DFT results

ferroelectric LiTaO3 [R3c], Ag on Ta's site by DFT-r2SCAN (remark: the spin is unsure) => μ_Ag in the PAW sphere at defect charge state q = +4 0.19 μ_B, μ_Ag in the PAW sphere at defect charge state q = -1 0.33 μ_B, μ_Ag in the PAW sphere at defect charge state q = -2 0.78 μ_B, μ_Ag in the PAW sphere at defect charge state q = -3 0.49 μ_B